Simulation summary

formula & symmetry & case & method & remark & DOS near EF (about ±0.2 eV) [states/eV per atom] \\
\hline
ZrCu2Zn & Fm-3m & (110) surface, 4.3 Å film & r2SCAN & doubtful & 0.575 \\
Al3PtHf3Ge2(10-10) & #189 & 11.7 Å film & PBEsol & - & 0.556 \\